Computed values

At the HSE06 on r2SCAN geometries level, an O atom (bonded to 2 In and 2 Zn; 3.58 Å from the defect) at interstitial H (charge -1; as a hydroxyl; nearest metals Zn at 2.6 Å, Zn at 2.6 Å, Zn at 2.6 Å, Ga at 2.6 Å and Zn at 2.8 Å) in amorphous In-Ga-Zn oxide (In:Ga:Zn = 1:3:6) (remark: such values missed their lab check; a learned potential made the glass; it may ionize in a larger cell; metals trap two of the electrons, and in HSE06 such forms are almost never as stable as charge +1; includes a lasting rearrangement of the glass) shows a quadrupole coupling C_Q of ¹⁷O of -2.04 MHz.

According to r2SCAN with HSE06 band edges, Nb on Al's site in Ga3AlP4 in P-43m (an ordered alloy) (remark: less sure for a partly filled d or f shell) has a transition level above valence band (+1/0) of 0.71 eV and a transition level below conduction band (+1/0) of 1.58 eV.

According to HSE06 on r2SCAN geometries, Si<sub>3</sub>Ge (P-4m2) with a substitutional Te concentration of 3.8×10²⁰/cm³ (3.12% of Ge lattice sites) (ordered alloy phase, periodic dopants in the neutral charge state, undoped r2SCAN lattice vectors, spin-orbit effects omitted) (remark: this method missed its lab check; the sampled k-points may miss some valleys) has an optical effective mass (undoped host with as many electrons in jellium) of 0.429 m_e and a unscreened plasma energy (undoped host with as many electrons in jellium) of 1.56 eV.

At the r2SCAN+rVV10 with HSE06 band edges level, C<sub>As</sub> in cubic ordered AlSb<sub>0.75</sub>As<sub>0.25</sub> in P-43m, #215 (ordered alloy, elemental reference states for all atomic chemical potentials) (remark: not checked against measurements) shows a formation energy with Fermi level in mid gap of 2.32 eV and a most stable charge with Fermi level in mid gap of -1 e.